Relaxed structures from a DFT study of an ordered monolayer of the carboxylic acid C9H18O2 (R-COOH → RCOO* + H*, R = octyl, H* on a surface anion) on bare rutile GeO2(110)

They can include metastable forms, forms that only their symmetry keeps from distorting, and reference structures, such as a clean host or a free molecule. Many lattices were held, and may come from another functional. Learned potentials proposed many of the starting structures, and made any amorphous part.

A slab (27 C, 32 Ge, 54 H and 70 O atoms), relaxed in rev-vdW-DF2 with the first 48 atoms held:
183
Lattice="1.0078 8.4022 0 -8.2938 1.6804 0 0 0 42" pbc="T T F"
O -4.149 0.84 1
O -1.823 2.521 1
O 0.502 4.201 1
O -5.466 7.562 1
Ge -2.986 1.681 2.066
Ge -0.66 3.361 2.066
Ge -6.629 6.722 2.066
Ge -4.303 8.402 2.066
O -6.456 1.584 2.163
O -4.131 3.264 2.163
O -7.81 3.457 2.162
O -1.805 4.944 2.163
O -5.484 5.137 2.162
O 0.52 6.625 2.163
O -3.159 6.818 2.162
O -0.833 8.498 2.162
Ge -0.002 0 2.459
Ge -5.97 3.361 2.459
Ge -3.645 5.041 2.459
Ge -1.319 6.722 2.459
O -1.823 2.52 3.44
O 0.502 4.2 3.44
O -5.466 7.561 3.44
O -3.141 9.242 3.44
O -0.002 0 4.256
O -5.971 3.361 4.256
O -3.645 5.041 4.256
O -1.32 6.722 4.256
Ge -1.824 2.52 5.282
Ge 0.501 4.2 5.282
Ge -5.467 7.561 5.282
Ge -3.141 9.242 5.282
O -2.272 0.692 5.391
O 0.053 2.372 5.391
O -3.701 2.668 5.39
O -1.375 4.349 5.39
O -5.915 5.733 5.391
O -3.59 7.413 5.391
O -7.344 7.71 5.39
O -5.018 9.39 5.39
Ge -7.133 2.52 5.512
Ge -4.808 4.201 5.512
Ge -2.482 5.881 5.512
Ge -0.157 7.562 5.512
O -5.971 3.36 6.677
O -3.645 5.041 6.677
O -1.32 6.721 6.677
O 1.006 8.402 6.677
O -4.158 0.86 7.307
O -1.836 2.528 7.31
O 0.492 4.212 7.292
O -5.478 7.578 7.294
Ge -2.991 1.689 8.536
Ge -0.67 3.366 8.514
Ge -6.634 6.727 8.509
O -3.193 6.871 8.538
Ge -4.306 8.409 8.512
Ge -0.013 0.012 8.614
O -6.433 1.553 8.599
O -4.109 3.229 8.595
Ge -5.977 3.372 8.635
O -7.843 3.508 8.553
O -1.778 4.912 8.582
Ge -3.65 5.054 8.625
O -5.523 5.185 8.554
O 0.54 6.592 8.6
Ge -1.332 6.73 8.644
O -0.875 8.545 8.556
O -1.812 2.509 9.798
O 0.493 4.189 9.752
O -5.449 7.559 9.759
O -3.134 9.228 9.786
O -0.07 0.084 10.495
O -5.993 3.401 10.541
O -3.653 5.093 10.487
O -1.396 6.782 10.547
O -5.948 5.758 11.644
O -7.374 7.752 11.585
Ge -4.19 0.885 11.693
Ge -7.169 2.543 11.728
Ge -1.846 2.565 11.73
O -3.716 2.691 11.687
Ge 0.49 4.246 11.654
O -1.364 4.375 11.725
Ge -5.502 7.58 11.674
Ge -0.182 7.594 11.744
O -5.06 9.406 11.683
O 0.039 2.426 11.84
Ge -4.787 4.272 11.773
Ge -2.538 5.885 11.825
O -2.321 0.739 11.88
O -3.633 7.488 11.867
O -7.278 10.072 12.946
O -5.983 3.371 13.023
O -3.69 5.077 12.971
O -1.292 6.709 13.008
H -5.471 2.66 13.516
O -7.612 6.106 13.639
O -5.75 7.467 13.644
O -4.51 1.223 13.713
O -1.98 2.774 13.706
H -1.75 7.334 13.737
H -0.316 0.757 13.847
C -6.705 6.815 14.206
C -1.334 2.393 14.735
O -0.469 1.453 14.788
O -2.313 8.05 14.827
C -3.141 8.995 14.785
H -3.1 4.546 15.426
H -0.046 6.821 15.466
H -6.705 9.135 15.614
H -6.292 2.523 15.666
H -1.472 5.155 15.657
C -6.815 6.972 15.696
H -4.659 3.167 15.883
C -7.389 8.366 16.009
C -4.781 1.005 16.101
C -1.665 3.032 16.056
C -2.214 4.454 16.077
H -7.467 6.182 16.095
H -5.813 6.859 16.143
C -5.368 2.408 16.26
H -4.557 8.651 16.292
H -2.394 2.346 16.531
H -0.764 2.95 16.687
H -4.018 0.819 16.877
H -3.983 6.378 17.199
H -0.819 8.434 17.211
H -0.196 0.652 17.414
H -2.337 6.957 17.419
H -7.186 4.192 17.494
C -2.536 4.805 17.531
C 0.668 6.902 17.5
C -5.671 2.668 17.741
H -5.55 4.83 17.68
C -3.062 6.212 17.79
C 0.11 8.292 17.796
H -3.267 4.072 17.922
H -0.028 6.133 17.883
H -6.371 1.896 18.11
C -6.241 4.05 18.052
H -1.626 4.653 18.147
H -6.68 8.435 18.057
H -4.744 2.524 18.329
H -2.653 1.682 18.986
H -4.811 8.009 19.079
H -1.014 2.289 19.193
C -3.345 6.428 19.277
C -0.164 8.535 19.277
H -3.161 8.587 19.31
H 0.279 4.103 19.382
C -6.489 4.253 19.549
H -6.378 6.417 19.548
C -1.723 1.526 19.567
H -4.065 5.663 19.624
C -3.876 7.812 19.64
H -0.87 7.773 19.656
H -7.172 3.465 19.916
C -7.056 5.624 19.915
H -2.417 6.236 19.85
H 0.77 8.385 19.854
H -5.54 4.098 20.098
H -3.516 3.323 20.744
C -2.008 1.78 21.046
H -1.875 3.954 20.958
H -5.642 9.545 20.965
C -4.145 7.97 21.137
H -5.004 1.743 21.233
C -2.574 3.175 21.299
H -0.523 5.664 21.297
H -2.709 1.013 21.419
C -7.278 5.799 21.418
H -4.847 7.182 21.463
H -7.169 7.979 21.464
C -4.701 9.344 21.504
H -1.076 1.638 21.625
H -3.208 7.782 21.695
H 0.338 3.326 21.781
C 0.45 5.49 21.786
H -6.32 5.635 21.947
H -2.783 3.352 22.367
H -4.909 9.429 22.582
H 0.299 5.591 22.873

A slab (27 C, 32 Ge, 54 H and 70 O atoms), relaxed in rev-vdW-DF2 with the first 48 atoms held:
183
Lattice="9.3017 6.7217 0 -3.643 5.0413 0 0 0 42" pbc="T T F"
O 0.502 4.201 1
O 2.828 5.882 1
O 5.153 7.562 1
O 7.479 9.242 1
Ge -0.661 3.361 2.066
Ge 1.665 5.041 2.066
Ge 3.99 6.722 2.066
Ge 6.316 8.402 2.066
O 0.484 1.776 2.162
O 2.809 3.457 2.162
O -1.805 4.944 2.163
O 5.135 5.137 2.162
O 0.52 6.625 2.163
O 7.46 6.818 2.162
O 2.846 8.305 2.163
O 5.171 9.986 2.163
Ge 2.324 1.68 2.459
Ge 4.649 3.361 2.459
Ge 6.975 5.041 2.459
Ge 9.3 6.722 2.459
O 0.502 4.2 3.44
O 2.827 5.881 3.44
O 5.153 7.561 3.44
O 7.478 9.242 3.44
O 2.323 1.68 4.256
O 4.649 3.361 4.256
O 6.974 5.041 4.256
O 9.299 6.722 4.256
Ge 0.501 4.2 5.282
Ge 2.827 5.881 5.282
Ge 5.152 7.561 5.282
Ge 7.478 9.242 5.282
O 0.053 2.372 5.391
O 2.378 4.053 5.391
O -1.375 4.349 5.39
O 4.704 5.733 5.391
O 0.95 6.029 5.39
O 7.029 7.413 5.391
O 3.276 7.71 5.39
O 5.601 9.39 5.39
Ge 1.161 0.84 5.512
Ge 3.486 2.52 5.512
Ge 5.811 4.201 5.512
Ge 8.137 5.881 5.512
O 2.323 1.68 6.677
O 4.649 3.36 6.677
O 6.974 5.041 6.677
O 9.3 6.721 6.677
O 0.5 4.213 7.29
O 2.827 5.895 7.314
O 5.136 7.566 7.311
O 7.467 9.248 7.291
Ge -0.668 3.363 8.498
Ge 1.669 5.051 8.513
O 7.418 6.863 8.541
Ge 6.303 8.402 8.52
Ge 2.316 1.685 8.622
O 0.453 1.827 8.553
Ge 4.646 3.37 8.612
O 2.777 3.501 8.564
O -1.779 4.91 8.579
Ge 6.971 5.053 8.646
O 5.101 5.183 8.569
O 0.546 6.592 8.592
Ge 3.988 6.728 8.552
Ge 9.287 6.727 8.621
O 2.87 8.272 8.6
O 5.19 9.945 8.573
O 0.514 4.205 9.744
O 2.826 5.868 9.804
O 5.159 7.552 9.8
O 7.474 9.234 9.754
O 2.296 1.708 10.532
O 4.626 3.404 10.506
O 6.958 5.099 10.541
O 9.243 6.751 10.479
O 0.034 2.401 11.641
Ge 0.465 4.213 11.63
O -1.389 4.389 11.603
Ge 1.082 0.827 11.746
Ge 3.482 2.534 11.705
Ge -1.84 2.56 11.669
Ge 5.81 4.233 11.749
Ge 2.802 5.905 11.748
O 0.919 6.023 11.738
Ge 5.129 7.61 11.744
O 3.254 7.723 11.707
O 5.603 9.422 11.696
O 2.335 4.074 11.814
O 4.675 5.774 11.844
Ge 8.152 5.935 11.835
O 6.998 7.474 11.838
O 1.003 8.37 12.944
O 0.01 0.038 12.977
O 2.325 1.684 13.014
O 3.322 10.068 12.985
H 1.92 2.354 13.613
O 0.271 4.061 13.629
O -1.645 2.782 13.671
H 4.038 3.769 13.74
O 2.688 6.091 13.719
O 5.05 7.922 13.689
H 6.445 5.567 13.799
C -0.725 3.481 14.217
O 3.156 4.086 14.697
C 2.77 5.296 14.724
O 5.857 6.13 14.836
C 5.437 7.326 14.753
H 5.379 10.153 15.334
H -0.715 5.849 15.388
H 2.445 7.947 15.541
C -0.792 3.709 15.704
H -2.346 5.227 15.69
H 3.803 9.532 15.817
H 0.849 7.302 15.89
C -1.289 5.139 16.007
C 5.425 8.104 16.044
H 0.226 3.582 16.11
C 2.458 5.853 16.088
C 4.871 9.52 16.084
H -1.451 2.959 16.164
C 1.901 7.263 16.215
H 6.483 8.108 16.364
H 1.809 5.115 16.593
H 3.421 5.782 16.629
H 4.921 7.466 16.794
H 8.535 7.139 17.048
H 2.418 2.599 17.144
H 5.514 4.798 17.273
C -1.133 5.505 17.483
C 5.065 10.07 17.5
H 0.873 1.871 17.612
H 7.026 6.37 17.551
C 2.032 7.722 17.669
H 6.145 10.091 17.737
C 1.96 1.851 17.821
H 4.002 4.035 17.778
H -0.062 5.462 17.756
C 8.108 6.406 17.761
C 5.089 4.054 17.974
H 3.102 7.718 17.952
H -1.634 4.75 18.117
H 4.625 9.356 18.225
H 1.556 6.972 18.333
H -1.12 2.282 18.84
H 2.078 4.394 18.985
H 5.205 6.617 19.104
C 8.338 6.874 19.199
C 2.203 2.253 19.277
H 6.661 8.242 19.31
H 0.121 0.165 19.411
H 0.548 3.641 19.444
C 5.342 4.483 19.419
H -0.354 7.282 19.482
C 7.747 8.245 19.521
C 1.635 3.624 19.647
H 3.678 5.862 19.564
H 2.788 9.526 19.613
C 4.764 5.852 19.773
H 1.766 1.488 19.947
H 7.91 6.125 19.893
H 4.921 3.722 20.104
H -1.447 4.102 20.611
H 1.767 6.169 20.799
H 4.879 8.406 20.878
C -1.321 1.955 20.97
C 1.889 4.013 21.105
H -0.237 1.93 21.182
C 5.006 6.258 21.227
H 6.33 10.095 21.152
C -1.879 3.342 21.284
H 2.975 3.976 21.302
H 0.249 5.435 21.355
H 6.092 6.222 21.434
C 1.344 5.396 21.462
H 3.365 7.68 21.453
C 4.46 7.647 21.559
H 7.526 7.932 21.649
H 1.438 3.253 21.77
H 4.549 5.508 21.898
H -1.657 3.647 22.319
H 1.59 5.675 22.499
H 4.707 7.948 22.589

A slab (27 C, 32 Ge, 54 H and 70 O atoms), relaxed in rev-vdW-DF2 with the first 48 atoms held:
183
Lattice="-10.6193 0 0 1.3176 -6.7217 0 0 0 42" pbc="T T F"
O -2.831 -5.881 1
O -0.506 -4.201 1
O -8.799 -2.521 1
O -6.474 -0.84 1
Ge -1.668 -5.041 2.066
Ge 0.657 -3.361 2.066
Ge -7.637 -1.68 2.066
Ge -5.311 0 2.066
O -0.524 -6.626 2.162
O -5.138 -5.138 2.163
O -8.818 -4.945 2.162
O -2.813 -3.458 2.163
O -6.492 -3.265 2.162
O -0.488 -1.777 2.163
O -4.167 -1.585 2.162
O -8.781 -0.097 2.163
Ge -6.978 -5.041 2.459
Ge -4.652 -3.361 2.459
Ge -2.327 -1.68 2.459
Ge -0.002 0 2.459
O -2.831 -5.882 3.44
O -0.506 -4.202 3.44
O -8.8 -2.521 3.44
O -6.474 -0.841 3.44
O -6.978 -5.041 4.256
O -4.653 -3.361 4.256
O -2.328 -1.68 4.256
O -0.002 0 4.256
Ge -2.832 -5.882 5.282
Ge -0.506 -4.202 5.282
Ge -8.8 -2.521 5.282
Ge -6.475 -0.841 5.282
O -0.955 -6.03 5.391
O -4.708 -5.734 5.39
O -9.249 -4.35 5.391
O -2.383 -4.053 5.39
O -6.923 -2.669 5.391
O -0.058 -2.373 5.39
O -4.598 -0.989 5.391
O -8.351 -0.692 5.39
Ge -8.141 -5.882 5.512
Ge -5.816 -4.201 5.512
Ge -3.49 -2.521 5.512
Ge -1.165 -0.841 5.512
O -6.978 -5.042 6.677
O -4.653 -3.361 6.677
O -2.328 -1.681 6.677
O -0.002 -0.001 6.677
O -2.828 -5.894 7.289
O -0.492 -4.211 7.292
O -8.786 -2.531 7.314
O -6.481 -0.849 7.311
Ge -1.67 -5.046 8.5
O -2.781 -3.509 8.541
Ge -9.955 -3.361 8.515
Ge -7.632 -1.689 8.547
Ge -5.313 -0.01 8.513
O -0.545 -6.584 8.585
O -5.107 -5.183 8.566
Ge -6.97 -5.05 8.621
O -8.842 -4.917 8.612
Ge -4.645 -3.365 8.636
O -6.522 -3.232 8.591
O -0.452 -1.821 8.55
Ge -2.326 -1.689 8.625
O -4.197 -1.549 8.565
O -8.751 -0.144 8.58
Ge 0.001 -0.014 8.634
O -0.508 -4.175 9.748
O -2.841 -5.894 9.751
O -8.811 -2.515 9.803
O -6.479 -0.83 9.793
O -6.941 -5.068 10.527
O -4.631 -3.345 10.511
O -2.311 -1.724 10.488
O -10.584 -0.096 10.553
O -0.939 -6.055 11.583
Ge -0.521 -4.228 11.639
O -2.373 -4.075 11.636
Ge -8.121 -5.901 11.717
Ge -2.808 -5.889 11.664
O -9.269 -4.394 11.685
O -6.902 -2.651 11.708
Ge -8.779 -2.558 11.739
Ge -6.464 -0.835 11.723
O -4.687 -5.744 11.757
Ge -5.757 -4.19 11.751
Ge -3.455 -2.517 11.825
O -4.606 -0.965 11.794
Ge -1.21 -0.899 11.777
O -8.346 -0.716 11.834
O -0.015 -2.422 11.883
O -9.302 -6.694 13.025
O -6.996 -5.007 12.993
O -4.628 -3.387 12.971
O -2.313 -1.683 12.982
H -7.539 -4.259 13.451
H 0.897 -6.026 13.619
O -0.68 -4.489 13.625
O -2.608 -5.745 13.652
O -8.443 -2.944 13.653
O -6.575 -0.602 13.741
H -5.11 -2.688 13.985
C -1.663 -5.091 14.217
C -9.13 -3.118 14.795
H -0.336 -2.07 14.818
C -6.129 -1.103 14.814
H -9.531 -1.035 14.81
O -5.43 -2.183 14.918
C -9.946 -1.948 15.261
O -9.011 -4.177 15.416
H -5.63 -5.129 15.604
H -2.398 -2.898 15.553
C -1.713 -4.96 15.712
H -3.697 -4.079 15.721
H -7.006 -6.201 15.825
H -2.063 -5.914 16.142
H -0.699 -4.744 16.082
C -2.689 -3.822 16.087
C -6.397 -0.441 16.142
C -6.009 -5.957 16.227
H -5.398 -0.183 16.543
H -9.313 -6.449 16.63
C -10.035 -1.804 16.776
H -6.753 -1.247 16.812
H -1.357 -0.861 16.799
H 0.232 -2.747 17.229
H -9.024 -1.633 17.189
C -0.332 -0.644 17.161
H -6.788 -3.488 17.429
H -3.435 -1.532 17.406
H -8.094 -4.646 17.626
C -2.727 -3.563 17.593
H -4.717 -2.722 17.616
C -6.118 -5.531 17.698
C -7.088 -4.39 17.998
H -1.715 -3.306 17.955
C -3.705 -2.449 17.967
H -5.11 -5.261 18.071
H -3.007 -4.494 18.124
H -6.42 -6.414 18.298
H 0.295 -5.039 18.496
H -1.018 -6.207 18.679
C -0.364 -0.369 18.662
C -0.001 -5.959 19.039
H -9.963 -0.122 19.009
H -0.651 -1.291 19.203
H -4.464 -0.101 19.24
H -7.878 -2.035 19.336
C -7.148 -4.071 19.494
H -9.15 -3.245 19.512
C -3.746 -2.131 19.462
H -5.744 -1.299 19.452
H -2.735 -1.848 19.811
C -4.733 -1.016 19.805
H -6.139 -3.791 19.855
C -8.14 -2.97 19.87
H -7.413 -4.995 20.047
H -4.014 -3.045 20.027
H -0.727 -3.62 20.369
C -0.058 -5.667 20.538
H -2.033 -4.798 20.472
H 0.952 -5.403 20.905
C -1.04 -4.547 20.887
H -0.342 -6.59 21.082
H -4.18 -5.348 21.095
H -5.482 -6.541 21.275
C -4.797 -0.684 21.296
H -8.924 -0.642 21.255
C -8.187 -2.693 21.374
H -10.202 -1.854 21.47
C -4.465 -6.281 21.61
H -7.174 -2.425 21.723
H -3.788 -0.408 21.652
C -9.172 -1.59 21.76
H -8.449 -3.628 21.905
H -5.075 -1.595 21.858
C -1.163 -4.285 22.386
H -1.864 -3.461 22.596
H -4.513 -6.066 22.689
H -0.189 -4.016 22.826
H -9.167 -1.403 22.845
H -1.53 -5.179 22.916

A slab (27 C, 32 Ge, 54 H and 70 O atoms), relaxed in rev-vdW-DF2 with the first 48 atoms held:
183
Lattice="-9.6114 8.4022 0 -4.6508 -3.3609 0 0 0 42" pbc="T T F"
O -6.474 -0.84 1
O -4.149 0.84 1
O -10.117 4.201 1
O -7.792 5.882 1
Ge -5.311 0 2.066
Ge -2.986 1.681 2.066
Ge -11.28 3.361 2.066
Ge -8.954 5.041 2.066
O -4.167 -1.585 2.162
O -1.841 0.096 2.162
O -6.456 1.584 2.163
O -10.135 1.776 2.162
O -4.131 3.264 2.163
O -7.81 3.457 2.162
O -12.424 4.944 2.163
O -10.099 6.625 2.163
Ge -2.327 -1.681 2.459
Ge -0.002 0 2.459
Ge -8.296 1.68 2.459
Ge -5.97 3.361 2.459
O -6.474 -0.841 3.44
O -4.149 0.84 3.44
O -10.117 4.2 3.44
O -7.792 5.881 3.44
O -2.328 -1.681 4.256
O -0.002 0 4.256
O -8.296 1.68 4.256
O -5.971 3.361 4.256
Ge -6.475 -0.841 5.282
Ge -4.149 0.84 5.282
Ge -10.118 4.201 5.282
Ge -7.792 5.881 5.282
O -4.598 -0.989 5.391
O -2.272 0.692 5.391
O -6.026 0.988 5.39
O -10.566 2.372 5.391
O -3.701 2.668 5.39
O -8.241 4.053 5.391
O -11.995 4.349 5.39
O -9.669 6.029 5.39
Ge -3.49 -2.521 5.512
Ge -1.165 -0.841 5.512
Ge -7.133 2.52 5.512
Ge -4.808 4.201 5.512
O -2.328 -1.681 6.677
O -0.002 -0.001 6.677
O -8.296 1.68 6.677
O -5.971 3.36 6.677
O -6.48 -0.84 7.296
O -4.148 0.842 7.303
O -10.116 4.205 7.295
O -7.789 5.87 7.293
Ge -5.315 -0.003 8.507
Ge -2.985 1.68 8.526
Ge -11.28 3.36 8.499
Ge -8.955 5.041 8.519
Ge -2.33 -1.685 8.613
O -4.202 -1.546 8.561
O -1.867 0.138 8.582
O -6.433 1.544 8.578
Ge -8.297 1.678 8.647
O -10.16 1.816 8.575
O -4.099 3.223 8.578
Ge -5.97 3.36 8.626
O -7.844 3.497 8.581
O -12.399 4.897 8.556
O -10.064 6.587 8.579
Ge -4.65 -3.359 8.651
O -6.467 -0.825 9.766
O -4.169 0.832 9.772
O -10.132 4.188 9.764
O -7.771 5.886 9.758
O -5.962 3.357 10.507
O -11.955 6.699 10.473
O -8.3 1.68 10.563
O -14.237 5.053 10.567
O -2.261 0.684 11.601
O -9.66 6.028 11.612
Ge -6.485 -0.859 11.684
Ge -4.141 0.833 11.684
O -3.697 2.668 11.668
O -8.235 4.053 11.652
Ge -10.11 4.208 11.675
Ge -7.792 5.864 11.657
Ge -10.809 7.531 11.736
Ge -3.446 -2.487 11.806
O -4.623 -0.986 11.811
O -6.015 0.95 11.83
O -10.575 2.392 11.817
Ge -7.102 2.53 11.768
Ge -4.824 4.183 11.797
O -11.981 4.312 11.826
O -8.299 1.728 13.008
O -5.978 3.363 12.973
O -11.9 6.73 12.957
O -9.613 8.39 13.058
O -3.918 0.925 13.625
H -9.114 7.714 13.574
O -6.674 -1.129 13.682
O -9.89 4.343 13.659
O -8.108 5.801 13.685
H -7.937 1.503 13.942
C -2.894 1.446 14.203
C -8.997 5.045 14.241
H -5.893 3.147 14.418
H -3.053 -1.038 15.279
O -7.353 1.419 15.399
O -5.753 3.038 15.457
C -2.716 1.063 15.65
C -8.972 5.001 15.752
H -4.473 -0.184 15.873
H -1.631 1.049 15.851
H -9.61 2.944 15.897
C -3.38 -0.272 16.006
C -6.483 2.081 15.994
H -7.913 4.888 16.047
H -10.91 4.113 16.136
H -9.272 6.007 16.11
H -3.136 1.893 16.248
C -9.848 3.913 16.37
H -13.176 5.59 17.121
C -3.056 -0.726 17.429
H -1.963 -0.887 17.529
H -6.671 -0.227 17.484
C -6.177 1.859 17.459
H -5.081 1.748 17.56
C -3.797 -2 17.84
H -4.888 -1.824 17.759
H -10.243 1.731 17.947
C -9.647 3.804 17.881
H -8.002 0.823 17.962
H -6.419 2.8 17.989
H -3.307 0.079 18.149
C -6.912 0.675 18.07
H -8.572 3.646 18.095
H -11.534 2.862 18.385
H -9.915 4.762 18.37
C -10.45 2.664 18.509
H -9.094 7.249 19.042
C -3.47 -2.46 19.262
H -12.003 5.7 19.333
H -2.482 1.707 19.45
C -6.559 0.423 19.534
H -5.468 0.249 19.63
H -0.721 -0.052 19.663
C -13.905 4.742 19.732
H -3.637 -1.616 19.961
C -10.135 2.451 19.99
H -3.757 2.782 20.038
C -7.319 -0.776 20.1
H -6.78 1.324 20.139
H -9.049 2.266 20.109
H -6.024 3.72 20.095
H -10.344 3.385 20.547
H -7.349 4.825 20.482
C -6.263 4.662 20.627
H -9.605 5.601 20.981
H -12.503 4.059 21.231
C -8.928 7.667 21.162
H -2.903 0.152 21.37
C -6.95 -1.14 21.536
H -5.863 -1.344 21.595
C -9.763 6.477 21.633
H -10.84 6.713 21.612
H -13.738 5.164 21.843
H -4.162 1.222 21.999
C -3.076 1.009 22.052
C -5.972 4.483 22.117
H -7.135 -0.273 22.2
H -9.536 0.968 22.258
H -6.472 2.364 22.268
H -7.831 3.457 22.623
H -6.217 5.422 22.648
C -6.743 3.322 22.744
H -9.504 6.178 22.662
H -3.317 -1.492 23.321
H -1.628 0.38 23.528
C -2.711 0.598 23.477
H -6.534 3.229 23.821
H -4.589 -0.413 23.938
C -3.505 -0.614 23.962
H -2.883 1.453 24.157
H -3.239 -0.891 24.993

A slab (27 C, 32 Ge, 54 H and 70 O atoms), relaxed in rev-vdW-DF2 with the first 48 atoms held:
183
Lattice="1.0078 8.4022 0 -8.2938 1.6804 0 0 0 42" pbc="T T F"
O -4.149 0.84 1
O -1.823 2.521 1
O 0.502 4.201 1
O -5.466 7.562 1
Ge -2.986 1.681 2.066
Ge -0.66 3.361 2.066
Ge -6.629 6.722 2.066
Ge -4.303 8.402 2.066
O -6.456 1.584 2.163
O -4.131 3.264 2.163
O -7.81 3.457 2.162
O -1.805 4.944 2.163
O -5.484 5.137 2.162
O 0.52 6.625 2.163
O -3.159 6.818 2.162
O -0.833 8.498 2.162
Ge -0.002 0 2.459
Ge -5.97 3.361 2.459
Ge -3.645 5.041 2.459
Ge -1.319 6.722 2.459
O -1.823 2.52 3.44
O 0.502 4.2 3.44
O -5.466 7.561 3.44
O -3.141 9.242 3.44
O -0.002 0 4.256
O -5.971 3.361 4.256
O -3.645 5.041 4.256
O -1.32 6.722 4.256
Ge -1.824 2.52 5.282
Ge 0.501 4.2 5.282
Ge -5.467 7.561 5.282
Ge -3.141 9.242 5.282
O -2.272 0.692 5.391
O 0.053 2.372 5.391
O -3.701 2.668 5.39
O -1.375 4.349 5.39
O -5.915 5.733 5.391
O -3.59 7.413 5.391
O -7.344 7.71 5.39
O -5.018 9.39 5.39
Ge -7.133 2.52 5.512
Ge -4.808 4.201 5.512
Ge -2.482 5.881 5.512
Ge -0.157 7.562 5.512
O -5.971 3.36 6.677
O -3.645 5.041 6.677
O -1.32 6.721 6.677
O 1.006 8.402 6.677
O -1.82 2.526 7.295
O 0.498 4.194 7.3
O -5.462 7.562 7.294
O -3.146 9.241 7.298
Ge -2.984 1.681 8.502
Ge -0.662 3.36 8.529
Ge -6.63 6.721 8.501
Ge -4.304 8.401 8.521
O -6.433 1.539 8.588
O -4.099 3.225 8.565
Ge -5.969 3.361 8.615
O -7.844 3.492 8.588
O -1.779 4.902 8.583
Ge -3.646 5.039 8.64
O -5.511 5.18 8.566
O 0.555 6.585 8.558
Ge -1.315 6.724 8.625
O -3.192 6.856 8.582
O -0.861 8.543 8.558
Ge 0.999 8.397 8.655
O -4.135 0.854 9.766
O -1.837 2.504 9.763
O -7.773 5.892 9.772
O -5.484 7.551 9.759
O -5.959 3.368 10.489
O -1.289 6.745 10.489
O -3.661 5.032 10.555
O 0.973 8.376 10.575
O 0.05 2.374 11.642
O -1.389 4.351 11.603
O -3.591 7.413 11.61
O -5.022 9.383 11.648
Ge -7.124 2.531 11.736
Ge -1.815 2.528 11.677
Ge 0.49 4.199 11.693
Ge -2.436 5.915 11.738
Ge -5.459 7.57 11.658
Ge -3.148 9.24 11.68
O -2.289 0.726 11.836
O -3.685 2.66 11.807
Ge -4.832 4.175 11.769
O -5.924 5.755 11.831
O -7.315 7.69 11.838
Ge -0.2 7.538 11.857
O -5.987 3.344 12.938
O -8.243 1.677 13.012
O -3.645 5.045 13.048
O -1.358 6.703 12.981
O -1.656 2.755 13.647
H -4.15 5.721 13.559
O 0.218 4.091 13.656
O -5.114 7.607 13.688
O -3.358 9.094 13.659
H 0.037 0.306 13.985
C -0.82 3.562 14.196
C -4.199 8.333 14.245
H -5.993 3.348 14.342
O -5.943 3.457 15.404
O -7.994 2.482 15.501
C -1.12 3.947 15.622
H -2.179 4.271 15.623
H -0.303 5.941 15.57
C -4.124 8.261 15.754
H -3.982 1.662 15.992
C -7.019 3.055 16.035
H -4.103 7.188 16.029
H -2.001 8.594 16.019
H -7.449 6.393 16.097
H -5.097 8.634 16.129
H -1.1 3.021 16.225
C -0.209 5.031 16.19
C -2.956 9.027 16.37
H -5.998 5.242 17.408
C -7.003 3.334 17.523
C -0.531 5.343 17.649
H -1.585 5.679 17.738
H 0.273 7.354 17.698
H -8.012 3.691 17.798
H -4.927 3.89 17.773
C -3.003 9.041 17.899
H -6.897 2.356 18.031
H -2.982 2.53 18.018
C -5.925 4.308 17.995
H -6.849 7.772 18.103
H -3.997 9.403 18.233
H -1.933 1.126 18.254
H -0.459 4.416 18.252
C 0.391 6.403 18.254
H -2.907 8.012 18.299
C -2.93 1.536 18.506
H -5.119 6.592 19.343
C -6.03 4.634 19.483
H -7.046 5.017 19.706
H -3.978 5.29 19.708
C 0.146 6.624 19.746
H -0.058 0.227 19.895
C -4.995 5.664 19.937
H -0.905 6.942 19.904
C -3.048 1.724 20.019
H -2.177 3.701 20.037
H -5.916 3.708 20.079
H -6.158 9.028 20.187
H -4.077 2.058 20.262
H 0.251 5.656 20.275
H -1.018 2.404 20.355
C -7.208 9.326 20.384
H -2.918 0.75 20.53
C -2.051 2.741 20.576
H -4.222 7.979 21.321
C -5.09 5.998 21.425
H -3.049 6.691 21.622
H -6.11 6.363 21.654
C -4.068 7.038 21.884
C 0.886 7.805 21.892
H -4.959 5.071 22.017
C -2.19 2.988 22.078
H -7.587 3.095 22.071
H -1.401 5.022 22.094
H -0.159 8.113 22.086
H -3.232 3.287 22.299
H -6.406 1.795 22.354
H -0.18 3.769 22.416
H -7.286 8.501 22.381
C -7.456 2.095 22.517
H -2.024 2.04 22.623
C -1.229 4.057 22.598
H -4.24 0.91 23.318
C -4.132 7.325 23.385
H -7.611 2.189 23.603
H -5.148 7.679 23.643
H -2.074 7.999 23.63
H -1.347 4.218 23.681
C -3.097 8.352 23.841
H -3.989 6.38 23.939
H -3.167 8.547 24.922
